| Formula | Space group | Method | Remark | Result |
|---|---|---|---|---|
| hexagonal ScAuSi | P6̄m2 | DFT (r2SCAN) | - | elastic constant (C11) 252 GPa; elastic constant (C12) 114 GPa; elastic constant (C13) 63.5 GPa; elastic constant (C33) 173 GPa; elastic constant (C44) 79.8 GPa |
| CrPSe2S2 | C2/m | r2SCAN+rVV10 shifted to the HSE06 gap | - | refractive index at 589 nm (along c) 2.67; refractive index at 589 nm (along b) 3.16; refractive index at 589 nm (along a) 3.29 |
| tetragonal Ca₅Mg | P4/mmm | DFT (r2SCAN) | - | shear modulus 10.2 GPa; Young's modulus 26.2 GPa; Poisson ratio 0.28; density 1.58 g/cm³; hydrostatic bulk modulus 19.8 GPa; universal anisotropy index 4.9 |
| rhombohedral Fr₄HgAs₂ | R3̄m | r2SCAN+rVV10 | - | electrons per atom (filled shells, Hg 5d) 9.9; band centre from the valence band top (filled shells, Hg 5d) -7.17 eV; electrons per atom (filled shells, As 4s) 1.8; band centre from the valence band top (filled shells, As 4s) -9.46 eV; electrons per atom (filled shells, As 4p) 4.6; band centre from the valence band top (filled shells, As 4p) -0.92 eV |
| Ca3Pd2Zn | Pnma | DFT (r2SCAN) | - | states at the Fermi level per eV per atom of its element (Ca 3d) 0.37; states at the Fermi level per eV per atom of its element (Pd 4d) 0.10; states at the Fermi level per eV per atom of its element (Zn 3d) 0.007 |
| orthorhombic Nb₄Cr₅MnFe₂ | Amm2 | DFT (r2SCAN) | - | nearest neighbours (Fe–Fe) 2.38 Å; nearest neighbours (Cr–Cr) 2.41 Å; nearest neighbours (Cr–Fe) 2.42 Å; nearest neighbours (Cr–Mn) 2.45 Å; nearest neighbours (Nb–Fe) 2.83 Å; nearest neighbours (Nb–Cr) 2.84 Å |
| tetragonal SrNiAgGe | P4/nmm | DFT (r2SCAN) | - | states at the Fermi level 0.70 per eV per atom |
| tetragonal Rh₂CrGa | I4/mmm | DFT (r2SCAN) | - | largest spin moment within a sphere 2.77 μB |
| orthorhombic Cs₂MnVS₄ | Fddd | r2SCAN+rVV10 shifted to the HSE06 gap | - | calculated onset above band gap 0.34 eV; onset of direct absorption at 10 per μm 2.25 eV; direct absorption at 589 nm 0.00 per μm; efficiency of an ideal solar cell 0.5 μm thick by direct absorption 10.3 % |
| monoclinic K₂NaCu₂Cl₆ | C2/m | r2SCAN+rVV10 | - | net magnetic moment 0.09 μB per atom |
| tetragonal ThCmO₄ | I4₁/amd | DFT (r2SCAN) | - | calculated band gap 0.41 eV |
| orthorhombic SmCuTeS | Pbca | r2SCAN shifted to the HSE06 gap | 4f levels left out | calculated onset above band gap 0.24 eV; onset of direct absorption at 10 per μm 2.40 eV; direct absorption at 589 nm 5.0 per μm; efficiency of an ideal solar cell 0.5 μm thick by direct absorption 18.7 % |